We ran rev-vdW-DF2//r2SCAN+rVV10 on tBuNH2 adsorbed on hydroxylated monoclinic ZrO2(-111), with 4.5 bridging OH per nm² (coverage 0.75 per nm², intact) (remark: not checked against measurements) and found that its binding energy to the surface (negative if bound) is -1.27 eV. When Ru on Nb's site in B-Nb2O5 (C2/c) is calculated with G0W0 from r2SCAN + r2SCAN relaxation energies (remark: less sure for a partly filled d or f shell; the host's gap is unsure; not converged with the cell's size; not checked against measurements), the (3−/2−) triple acceptor level above the valence band is 3.58 eV. When a Ga atom (neighbours O at 1.81, 1.83 and 1.88 Å; nearest metal Zn at 2.96 Å; 2.09 Å from the defect) with the most spin in its sphere at interstitial H (charge 0; as a hydroxyl; nearest metals Ga at 2.1 Å, Ga at 2.4 Å, Zn at 2.4 Å, Ga at 2.6 Å and Ga at 3.3 Å) in In-Ga-Zn oxide (amorphous, 1:4:1 metal atomic ratio) is calculated with HSE06 on r2SCAN geometries (remark: a learned potential made the glass; it may ionize in a larger cell; this form is never the stable one in HSE06), the s-orbital spin population in the atom's PAW sphere is 0.112 electrons, the p contribution to the atom's net spin in its projector augmented-wave (PAW) sphere is 0.115 electrons and the d-orbital spin population in the atom's PAW sphere is 0.016 electrons. When a vdW heterojunction of 1L HfS$_2$ on 1L GaS with antiparallel AbbA-BaC stacking order (registry given bottom first, anions in caps, strained to a shared lattice constant a) is calculated with HSE06 on r2SCAN+rVV10 geometries (remark: not checked against measurements), the VBM relative to the vacuum level above (at 0.20 of the way from Γ to K) is -6.656 eV, the layer 1 contribution to the VBM (layers counted from the bottom) is 89 %, the layer 2 contribution to the VBM (layers counted from the bottom) is 11 %, the E$_C$(M) − E$_{vac}$,top is -4.974 eV, the fraction of the CBM state localized on layer 1 from the bottom is 0.00 % and the fraction of the CBM state localized on layer 2 from the bottom is 100 %. When a surface W atom (bonded to H and 10 W, and to C and Si of the adsorbate; 0.1 Å above the adsorbate-free surface's top heavy atom; one of 2 alike) beside reacted SiMe3Cl (split into C3H9Si (on W) and Cl (on W)) on bare W(110) (coverage 0.88 per nm²) is calculated with r2SCAN on r2SCAN+rVV10 geometries (remark: other products may be lower), the W Bader charge (ground state) is 0.13 e and the final-state Bader charge of W, including the core-hole charge is -0.47 e. When an O atom (neighbours Ga at 1.82 Å (which has 4 O), Zn at 1.88 Å (4 O), Zn at 2.01 Å (4 O), Ga at 2.22 Å (5 O); 3.53 Å from the defect) at an O vacancy (charge +2; the missing O was bonded to 2 In and 2 Zn; nearest metals Zn at 1.8 Å, Zn at 2.1 Å, In at 2.3 Å, In at 2.7 Å and Ga at 3.3 Å) in In-Ga-Zn oxide (amorphous, 2:1:1 metal atomic ratio) (broadened by 1 eV, energy scale aligned to the experimental peak of ZnO) is calculated with r2SCAN with half a core hole (remark: not checked against measurements; a learned potential made the glass; includes a lasting rearrangement of the glass), the O K-edge σ$_{abs}$ at peak 1 of 3 is 1.02 Mb, the X-ray absorption cross-section σ at the 2nd of 3 O K-edge peaks is 1.15 Mb and the σ$_{peak}$ (O K-edge XAS, peak 3 of 3) is 0.51 Mb. We ran optB86b-vdW on r2SCAN geometries on vacancy-assisted Mo migration in Ir (No. 225) (on the Ir sublattice, in a pair with one Ir vacancy) (remark: the same calculation in r2SCAN missed its lab check on differences between solutes; a lower, disordered structure isn't counted) and found that its activation energy of diffusion with equilibrium vacancies is 4.66 eV and its diffusion activation energy at constant vacancy concentration is 2.90 eV. When 2,2,6,6-tetramethyl-3,5-heptanedione (enol) adsorbed on amorphous SiO2 with 4.1 Si-CH3 per nm² (coverage 0.34 per nm², reacted: C12H23O2 (with CH3 from the surface, on Si)) is calculated with r2SCAN+rVV10 (remark: not checked against measurements; one small patch, and a learned potential made the glass; other products may be lower), the reaction energy for chemisorption from the gas, with reaction at the surface (negative = exothermic) is -1.21 eV. When O incorporated on the N sublattice in beta-Si$_3$N$_4$ (charge -2, spin 1/2, on the N site with 3 Si at a mean 1.74 Å, about C1 symmetry, nucleus: Si with 1 O at 1.65 Å and 3 N at 1.75 to 1.82 Å, with the most spin) is calculated with r2SCAN on HSE06 geometries (remark: this charge is never the stable one), the Voronoi spin population of the atom is 0.266 electrons. When the reaction O-[C4H12NSi]* + HfCp(OMe)3 → O-Hf(C5H5)(OMe)2* + [C4H12NSi]OMe (HfCp(OMe)3 = (cyclopentadienyl)trimethoxohafnium) at a full inhibitor layer of bis(dimethylamino)dimethylsilane (bound by SiMe2(NMe2)2 + H* → SiC4H12N* + C2H7N; 1.7 per nm²) on a-HfO$_2$ with an OH site density of 6.7 sites/nm² (slab cell with a surface area of 1.19 nm²) is calculated with rev-vdW-DF2//r2SCAN+rVV10 (remark: not checked against measurements; one patch of a glass that a learned potential made), the final-state energy with products adsorbed, relative to reactants at infinite separation is 0.19 eV and the energy of the separated products relative to the separated reactants is 0.19 eV. When a periodic (001) heterostructure of alternating B1-phase MgO and BeO layers (3 and 1 cation planes in turn, stress-free, space group Pmc21, pseudocubic axes a ≤ b, single domain at 0 K and fixed strain) is calculated with LDA (remark: not checked against measurements; functionals disagree over twofold along one direction; functionals give different space groups; r2SCAN+rVV10 misses the rise in permittivity seen in real (Be,Mg)O films), the average static permittivity ⟨ε$_s$⟩ is 18.1, the total (electronic + ionic) out-of-plane dielectric constant is 34.6, the ε$_a$(0) is 9.74, the static κ along the b axis is 9.93 and the static dielectric tensor component ε$_{cc}$ is 34.6. We ran r2SCAN+SOC + Boltzmann transport with a constant mean free path on simple cubic Sb (relaxed using the r2SCAN functional) (remark: the same calculation in r2SCAN missed its lab check; without dispersion, so weakly bound layers or chains may lie too far apart; the lattice has imaginary phonons at 295 K in one or more functionals) and found that its weak-field ordinary Hall coefficient at 295 K is 0.153 ×10⁻¹⁰ m³/C. We ran B2GP-PLYP-D3(BJ)//ωB97X-D3(BJ) on gaseous Ni(acac)2 (name: bis(acetylacetonato)nickel) (remark: not checked against measurements; the double hybrid and the other functionals disagree; a ground state's spin is unsure) and found that its EA_vert is 1.26 eV and its EA_ad is 1.59 eV. We ran HSE06 on a H interstitial defect next to a vacant Si site in zinc-blende SiGe (an ordered alloy, charge 0, spin 1/2, about Cs symmetry, nucleus: Si with 4 Ge at 2.40 to 2.41 Å, 2.4 Å from the atom with the most spin, mean of 2 alike) and found that its Voronoi spin population of the atom is 0.042 electrons, its s-orbital spin population in the atom's PAW sphere is 0.001 electrons, its l = 1 component of the spin population in the atom's PAW sphere is 0.009 electrons and its d-orbital spin population in the atom's PAW sphere is 0.004 electrons. We ran r2SCAN+rVV10 on polar orthorhombic (Pca21) ZrO$_2$ with Er on 6.25% of the cation sites and compensating vacancies on 1.56% of the O sites ((001) film, biaxial strain ε = 0%, one quasi-random cation arrangement in a Zr$_{30}$Er$_2$O$_{63}$ cell) (remark: not checked against measurements) and found that its average low-frequency dielectric constant at constant strain is 25.1, its through-thickness static dielectric constant at fixed strain is 28.0, its mean electronic dielectric constant is 4.98, its static dielectric constant along the long a axis at fixed strain is 21.1, its static dielectric constant along b at fixed strain is 26.3 and its ε$_{33}$^S (static, polar axis c) is 28.0. We ran PBEsol on wurtzite Al$_{0.75}$Sc$_{0.25}$N with substitutional Ca on 6.25% of cations, charge-compensated by N vacancies on 2.08% of the N sublattice (0 GPa, Al$_{33}$Sc$_{12}$Ca$_3$N$_{47}$ quasirandom supercell, single configuration) (remark: the same calculation in r2SCAN+rVV10 missed its lab check) and found that its k$_t$^2 is 21.8 %. We ran r2SCAN on Lu-substituted Ga$_{0.75}$Sc$_{0.25}$N in the layered hexagonal phase, kept flat, with Lu at 4.17% cation-site occupancy (0 GPa, Ga$_{34}$Sc$_{12}$Lu$_2$N$_{48}$ quasirandom supercell, single configuration) (remark: not checked against measurements) and found that its a-axis lattice constant is 3.443 angstrom and its cell length c is 4.600 angstrom. When the (100) facet of NiAl, Al-terminated, with adsorbed Al atoms (lateral cell area: 1.0 nm²) is calculated with rev-vdW-DF2, the Φ at 1.0 adsorbates per nm² is 4.27 eV, the average Bader charge per adsorbate at a coverage of 1.0 nm⁻² is -0.06 e, the Φ at 4.0 adsorbates per nm² is 4.29 eV, the average Bader charge per adsorbate at a coverage of 4.0 nm⁻² is -0.09 e, the Φ at 6.0 adsorbates per nm² is 4.35 eV and the average Bader charge per adsorbate at a coverage of 6.0 nm⁻² is -0.05 e. We ran LC-ωPBE-D3(BJ)/SMD//B3LYP-D4 on the aqueous cleavage of the Ga-O bond of [Ga(OH)3-OSi(OH)3]⁻ (a cluster model of a silicate of Ga) by HF with H3O⁺ (via initial addition of the incoming ligand to the metal, 1 M etchant as a preformed complex, 3 added explicit waters) (remark: this method missed its lab check; the change with temperature is unreliable; the metal has fewer neighbors than in many solids, so may react far more easily than its film; the metal may hold too few waters; ωB97M-V's barriers on metals are below measured ones; forms with a further bridge, which can be much lower, were left out) and found that its log10 of the per-bond transition state theory rate in s⁻¹ at 80 °C with 1 M preformed etchant complex is 8.8. When L10 NiZn is calculated with RPBE + Boltzmann transport (remark: the same calculation in r2SCAN missed its lab check), the a-axis phonon-limited resistivity at 673 K is 13.6 micro-ohm cm, the electron-phonon resistivity at 673 K along [001] is 6.55 micro-ohm cm and the average electrical resistivity over crystal directions at 673 K, phonon scattering only is 9.99 micro-ohm cm. When an In atom (bonded to 5 O; 3.73 Å from the defect) at an O vacancy (charge 0; the missing O was bonded to 2 In and 1 Ga; nearest metals In at 1.7 Å, In at 1.8 Å, Ga at 2.2 Å, Ga at 2.9 Å and In at 3.4 Å) in underdense amorphous InGaZnO$_4$ of density 5.24 g/cm³ is calculated with LAK on r2SCAN geometries (remark: such values missed their lab check, which had only other elements; a learned potential made the glass), the ¹¹⁵In nuclear quadrupole coupling constant (C_Q) is -222 MHz. We ran r2SCAN+rVV10 on a 2-atom Ir cluster on Si(100)-(2×1), with one OH and one H on each dimer, and every OH on the same side of the row (lowest form found, including any reaction with the surface) (remark: this method missed its lab check; an atom lies within the surface; it reacts with the surface, and a lower structure may well be missing) and found that its energy per atom to break the cluster up completely into isolated adatoms on the surface is 0.22 eV, its excess energy per atom relative to the bulk metal is 1.19 eV and its E$_b$/n relative to isolated gas-phase atoms (positive = bound) is 6.39 eV. We ran rev-vdW-DF2 on acetylacetonate adsorbed on Mo(110) (1.75 nm² cell, acac: acetylacetonate) (remark: not checked against measurements) and found that its adlayer formation energy per adsorbate at 0.6 nm⁻², from CH$_4$(g), H$_2$O(g) and H$_2$(g) is 2.17 eV, its adlayer formation energy per adsorbate at 1.1 nm⁻², from CH$_4$(g), H$_2$O(g) and H$_2$(g) is 2.13 eV, its adlayer formation energy per adsorbate at 1.7 nm⁻², from CH$_4$(g), H$_2$O(g) and H$_2$(g) is 2.14 eV, its adlayer formation energy per adsorbate at 2.3 nm⁻², from CH$_4$(g), H$_2$O(g) and H$_2$(g) is 2.20 eV and its adlayer formation energy per adsorbate at 2.9 nm⁻², from CH$_4$(g), H$_2$O(g) and H$_2$(g) is 2.30 eV. We ran G0W0 from r2SCAN + r2SCAN relaxation energies on an As interstitial defect in Y$_3$Al$_5$O$_{12}$ garnet (remark: a lower state may be missing; the host's gap may be too narrow; not converged with the cell's size; not checked against measurements) and found that its (−/+) transition level above the valence band is 5.05 eV.